First-principles data

## Hf-Sc-In compound Hf₅Sc₃In [No. 42]
rev-vdW-DF2 results
remark: doubtful: it includes the strain energy of another functional's geometry
energy of mixing from Sc8In and Hf8In in the I4/mmm structure: 7.906 meV/atom